Simulation summary

- AuCu5 in P-62m: HSE06 computed VBM–CBM gap 0.00 eV
- YAgTe2 in C2/m: HSE06 computed VBM–CBM gap 1.63 eV
- Hf4ZrRh in P4/mmm, #123, +1% uniaxial strain along [001]: MS2 computed VBM–CBM gap 0.00 eV
- Mg2Sc6O in Fm-3m, #225, -1.5% biaxial strain in the (110) plane: HSE12s computed VBM–CBM gap 0.00 eV